[r2SCAN+U] Ca12Fe8Zr8GeSi3O48 (space group I-4, #82): density = 4.24 g/cm³, energy above competing phases = -1 meV/atom
[r2SCAN+rVV10] KTb2CuS4 (space group Cmcm, #63): density = 5.05 g/cm³, energy above competing phases = -23 meV/atom
[r2SCAN+rVV10] Mn7ZnN2 (space group P4/mmm, #123): density = 6.60 g/cm³, energy above competing phases = -20 meV/atom, cohesive energy = 3.94 eV/atom, states at Fermi level = 0.25 per eV per atom
[r2SCAN+rVV10] digallium tritelluride (Ga2Te3) (space group Imm2, #44): density = 5.54 g/cm³, energy above competing phases = 11 meV/atom, cohesive energy = 3.09 eV/atom; vs measured: Ga2Te3 (F-43m): cohesive energy 3.04 eV per atom (heats of formation); Ga2Te3 (sphalerite, F-43m): density 5.75 g/cm³
[DFT-r2SCAN] LiPd72Si23 (space group P1, #1): density = 9.94 g/cm³, energy above competing phases = 5 meV/atom, cohesive energy = 4.80 eV/atom, states at Fermi level = 0.24 per eV per atom
[DFT-PBEsol] Y3Au2 (space group P4/mbm, #127): density = 9.00 g/cm³, energy above competing phases = 35 meV/atom, states at Fermi level = 1.21 per eV per atom
[DFT-r2SCAN] Li2CdTiO4 (space group P4122): density = 4.93 g/cm³, energy above competing phases = 66 meV/atom, cohesive energy = 4.94 eV/atom
[DFT-r2SCAN] ordered Cd0.125Zn0.875S (space group F-43m, #216): density = 4.23 g/cm³, energy above competing phases = 15 meV/atom, cohesive energy = 3.13 eV/atom
[r2SCAN+U] CaLaMnSbO6 (space group Pc, #7): density = 5.83 g/cm³, energy above competing phases = -7 meV/atom
[DFT-r2SCAN] Zr3Cu4Ga4 (space group Immm, #71): density = 7.72 g/cm³, energy above competing phases = -10 meV/atom, cohesive energy = 4.48 eV/atom, states at Fermi level = 0.31 per eV per atom
[r2SCAN+rVV10] Bi24AuSb7S48 (space group P1): density = 6.03 g/cm³, energy above competing phases = 44 meV/atom, cohesive energy = 3.27 eV/atom
[DFT-r2SCAN] HgCdO2 (space group I-42d): density = 8.42 g/cm³, energy above competing phases = 159 meV/atom, cohesive energy = 2.50 eV/atom, states at Fermi level = 0.02 per eV per atom
[DFT-r2SCAN] sphalerite zinc(II) selenide: density = 5.27 g/cm³, cohesive energy = 2.85 eV/atom; vs measured: density 5.27 g/cm³ (zincblende), cohesive energy 119.2 kcal/mol (atomization energy per formula unit)
[r2SCAN+rVV10] CaSn4Te5 (space group I4/mmm, #139): density = 6.00 g/cm³, energy above competing phases = 10 meV/atom, cohesive energy = 3.46 eV/atom
[DFT-r2SCAN] Cs8Hg7TiH8F48 (space group Cm): density = 4.85 g/cm³, energy above competing phases = 3 meV/atom, cohesive energy = 2.92 eV/atom
[DFT-PBEsol] TiW3 (space group Fm-3m, #225): density = 16.05 g/cm³, energy above competing phases = 24 meV/atom, states at Fermi level = 0.79 per eV per atom